Within r²SCAN, CaO6PbTc2 (space group Pmn21, #31) is found to have a volume of 12.2 Å³ per atom. AgAuCl6K2 (space group C2/m, #12) was studied in G0W0@r2SCAN, where its computed excess of the least direct gap over the band gap by G0W0, before the exciton equals 0.08 eV. Within r²SCAN, orthorhombic potassium fluoborate is found to have a density of 2.60 g/cm³, an energy above competing phases of -279 meV/atom and a cohesive energy of 5.01 eV/atom. Experiment gives it a density of 2.56 g/cm³. Within r2SCAN+U, CaMn4O5 (space group R-3m, #166) is found to have a largest atomic moment of 4.28 μB, a magnetisation of 0.00 T and a lead of parallel spins over the best other order of -54 meV per magnetic atom. Within r2SCAN+U with independent particles and HSE06's gap, LiMnO4V (space group Cmcm, #63) (gap: HSE06, wavelength: 589, thickness: 500) is found to have an electronic permittivity by independent particles of 4.37. Within r²SCAN, trisilicon tetranitride (space group Cmc21, #36) is found to have a density of 2.96 g/cm³, an energy above competing phases of 423 meV/atom and a cohesive energy of 5.60 eV/atom. In experiments on Si3N4 (hexagonal), the density is 3.17 g/cm³. In experiments on Si3N4 (α, P31c), the cohesive energy is 3993.2 kJ/mol. Within HSE06, K2TiWO6 (space group P4mm) is found to have a volume of 14.6 Å³ per atom. Within r2SCAN+rVV10, AlS6Si2Tl (space group P1, #1) is found to have a volume of 22.4 Å³ per atom. BiLiMgPd (space group F-43m, #216) was studied in r²SCAN, where its density equals 7.76 g/cm³, its cohesive energy equals 2.88 eV/atom and its states at Fermi level equals 0.16 per eV per atom. Li2SO4·H2O (space group P21, #4) was studied in HSE06, where its computed least direct gap equals 7.70 eV. Al3NSO6 (space group R3m) was studied in r²SCAN, where its formation energy equals -2.38 eV per atom. SrScF5 (space group C2/c) was studied in r2SCAN+rVV10, where its density equals 3.20 g/cm³ and its cohesive energy equals 5.76 eV/atom.